DFT results

When amorphous Zn<sub>0.8</sub>In<sub>0.2</sub>O<sub>1.1</sub> is calculated with r2SCAN with HSE06's shift (remark: a learned potential made the glass), the refractive index at 633 nm is 2.147.